the reactant complex of the gas-phase oxidative addition MoCp2 + N2H4 → Mo(NH2)2Cp2, triplet; ωB97M-V//ωB97X-D3(BJ) (remark: not checked against measurements); H(298 K) − ΣH(free reactants, 298 K): -15.6 kJ/mol
encounter complex in the gas-phase protolytic reaction of MoOF$_{4}$ with H$_{2}$O$_{2}$ yielding MoO(OOH)F$_{3}$ and HF, singlet; r2SCAN-D4//ωB97X-D3(BJ) (remark: not checked against measurements); H(298 K) − ΣH(free reactants, 298 K): -60.7 kJ/mol
intermediate of the gas-phase ligand exchange Co(Me-amd)2 + Zn(C2H5)2 → Co(Me-amd)(C2H5) + Zn(Me-amd)(C2H5), quartet, with both the old and the new bonds; Me-amd: N,N'-dimethylacetamidinate; ωB97M-V//ωB97X-D3(BJ) (remark: not checked against measurements); H(298 K) − ΣH(free reactants, 298 K): -72.5 kJ/mol
the product complex of the gas-phase protolysis Ti(N(CH3)2)3Cp + N2H4 → Ti(N(CH3)2)2(NH2NH)Cp + HN(CH3)2, singlet; r2SCAN-D4//ωB97X-D3(BJ) (remark: not checked against measurements); H(298 K) − ΣH(free reactants, 298 K): -50.4 kJ/mol
product complex of the gas-phase reaction Mo(N(CH3)2)4 + Si(NH2)4 → Mo(N(CH3)2)3(NH2) + Si(NH2)3(N(CH3)2), singlet; second reactant: a molecular model of an amino group; surface modeled: silicon nitride; PBE0-D3(BJ)//ωB97X-D3(BJ) (remark: not checked against measurements; spin-contaminated); H(298 K) − ΣH(free reactants, 298 K): -3.6 kJ/mol
reactant complex of the gas-phase abstraction Ru(cod)(CO)3 + OH → Ru(cyclo[CH2CH2CHCHCH2CHCHCH])(CO)3 + H2O, doublet; cod: 1,5-cyclooctadiene; PW6B95-D3(BJ)//ωB97X-D3(BJ) (remark: not checked against measurements); H(298 K) − ΣH(free reactants, 298 K): -137.0 kJ/mol
WO$_{2}$Cl$_{2}$···SiCl$_{3}$ pre-reaction complex for gas-phase abstraction leading to WO$_{2}$Cl + SiCl$_{4}$, doublet; PBE0-D3(BJ)//ωB97X-D3(BJ) (remark: not checked against measurements; strong spin-orbit coupling is left out); H(298 K) − ΣH(free reactants, 298 K): -14.3 kJ/mol
reactant complex of the gas-phase protolysis Nb((CH3)3CN)(N(CH3)2)3 + H2O2 → Nb((CH3)3CN)(N(CH3)2)2(OOH) + HN(CH3)2, singlet; PW6B95-D3(BJ)//ωB97X-D3(BJ) (remark: not checked against measurements); H(298 K) − ΣH(free reactants, 298 K): -31.5 kJ/mol